First-principles data

| crystal | symmetry | system | method | remark | result | expt. |
|---|---|---|---|---|---|---|
| ordered ZnSe0.2S0.8 | No. 119 | Pr on the Zn site, site 4e at 0 0 0.4 | r2SCAN with HSE06 band edges | 4f levels left out | transition level above valence band (+1/0) 3.01 eV; transition level below conduction band (+1/0) 0.03 eV | - |
| Sc2Te3 | C2/m | (10-1) surface, ending in Sc2Te3 over Sc2Te3, from the bulk band edges | r2SCAN+rVV10 | - | ionization potential 4.88 eV | - |
| Ca6Ag16N | Im-3m | (110) surface, ending in half a plane of Ag over 4 Ag | r²SCAN | - | outer atoms move out from slab middle (Ag) -0.28 Å | - |
| LiSO3Cl | No. 12 | - | r2SCAN+rVV10 | - | computed band gap 5.14 eV | - |
| VOF3 | No. 14 | - | r2SCAN+rVV10 | - | energy above hull 33 meV/atom; cohesive energy 4.95 eV/atom; density 3.50 g/cm³ | VOF3 (phase not stated): density 2.459 g/cm³ (293 K, pycnometry) |
| ZrHfSbP (0001) | No. 186 | top layer Sb, then Hf | r²SCAN | - | work function 5.30 eV | - |
| Ni2(SeO3)(SeO4) | Cm | - | r2SCAN+U+rVV10 | - | computed layer band gap 3.92 eV; computed layer least direct gap 3.94 eV | - |
| AlV2O4 | I41/amd | (110) surface, ending in half a plane of Al over V2O4 | r²SCAN | - | moment within spheres of topmost atoms (V) 1.45 μB | - |
| intermetallic YNb2Al4 (1 1 0) | No. 139 | top layer Al, then 2 Nb | r²SCAN | - | work function 4.62 eV | - |
| X1-Y2SiO5 | - | H interstitial defect | r2SCAN with HSE06 band edges | - | transition level above valence band (+1/-1) 4.15 eV; transition level below conduction band (+1/-1) 2.37 eV | - |
| Si | - | Sn substitutional adjacent to a Sn substitutional | HSE06 | - | binding energy (positive if they attract) (Sn_Si(0) + Sn_Si(0) → Sn_Si–Sn_Si(0)) -0.09 eV | - |
| BaBi2O6 | P-31m | Co on Bi's site | HSE06 | - | transition level above valence band (0/-1) 1.63 eV; transition level below conduction band (0/-1) 1.19 eV | - |
| RbTi2Br9 (rubidium titanium bromide) | No. 13 | O on the Br site, site 2f at 0.5 0.46 0.25 | r2SCAN+rVV10 with HSE06 band edges | - | unpaired electrons (charge +1) 0.00; unpaired electrons (charge 0) 1; unpaired electrons (charge -1) 0.00 | - |
| Ca2Hf7O16 (calcium hafnium oxide) | No. 148 | Ca interstitial, in the growth that favours it most | r2SCAN with HSE06 band edges | - | formation energy with Fermi level at valence band top (charge +2) -4.01 eV; formation energy with Fermi level at valence band top (charge 0) 4.72 eV | - |
| Zn3TeS2 | No. 9 | S on the Zn site, site 4a at 0.04 0.4 0.03 | r2SCAN with HSE06 band edges | - | unpaired electrons (charge +1) 1; unpaired electrons (charge 0) 0.00; unpaired electrons (charge -1) 1; unpaired electrons (charge -2) 0.00 | - |
| X2-Lu2SiO5 | C2/c | (10-1) surface, ending in O over O and Lu, from the bulk band edges | HSE06 | - | electron affinity 2.09 eV | - |
| Cu3Ga3Te4Se2 | C2 | Te vacancy, site 4c at 0.17 0.26 0.17 | HSE06 | further charges may be stable | transition level above valence band (0/-2) 0.97 eV; transition level below conduction band (0/-2) 0.34 eV | - |
| ordered Ba3As1.5P0.5 (0 0 1) | No. 14 | top layer a half-occupied layer of Ba2As2, then 2 Ba, from the bulk band edges | HSE06 | - | ionization potential 2.90 eV | - |
| Bi2B8O15 (1 0 1) | No. 2 | top layer B, then a half-occupied layer of O, a half-occupied layer of B, a half-occupied layer of O, O and O, from the bulk band edges | HSE06 | - | ionization potential 7.19 eV | - |
| TaCoP | Pnma | neutral Ta vacancy, Ta-rich | r²SCAN | - | formation energy 1.31 eV | - |
| Gd2BiO2 (gadolinium bismuth oxide) | No. 139 | dilute solid solution of zirconium | r²SCAN | it replaces Gd; with a chemical potential of -2.88 eV for the replaced atom | heat of solution from its element -2.04 eV | - |
| CaIrO4 (calcium iridium oxide) | No. 4 | (1 1 -1) face, top layer a half-occupied layer of O, then O, O, O and Ca | r²SCAN | - | work function 6.18 eV | - |
| Ge | - | Li interstitial defect adjacent to a lattice vacancy | HSE06 | the atom fills the vacancy | binding energy (positive if they attract) (Fermi level at the valence band's top) 0.55 eV; binding energy (positive if they attract) (Fermi level at mid-gap) 1.05 eV; binding energy (positive if they attract) (Fermi level at the conduction band's bottom) 1.51 eV; binding energy (positive if they attract) (between neutral defects) 1.30 eV | - |
| Ga2O3 | Pbcn | Sn on Ga's site | r2SCAN with HSE06 band edges | - | transition level above valence band (+1/0) 4.28 eV; transition level below conduction band (+1/0) 0.01 eV | Ga2O3 (β, C2/m): defect level below the conduction band 0.01 eV (for Sn, donor, activation energy) |